Calculations on Ga2Al6P6BiSb (Cm) with PET-OMAD-S (machine-learned potential) yield an average volume per atom of 22.5 Å3/atom.
With DFT (r2SCAN), we obtain for AuIn3Sb2Te2 (P-4m2) an average volume per atom of 34.3 Å3/atom.
With EAM (force field), we obtain for Fe5Pt4Ni (P4/mmm) (uniaxially strained by +0.75% along [001]) an average volume per atom of 12.5 Å3/atom.
Calculations on InAg2Sn4 (C2/m) with DFT-PBEsol yield an average volume per atom of 24.4 Å3/atom.